ordered In0.5Ga0.5As [P3m1], (11-20) facet, 6.3 Å thin film | HSE03 | calculated E_g^dir: 1.684 eV [measured: bulk In0.5Ga0.5As (alloy, F-43m): band gap = 0.81 eV]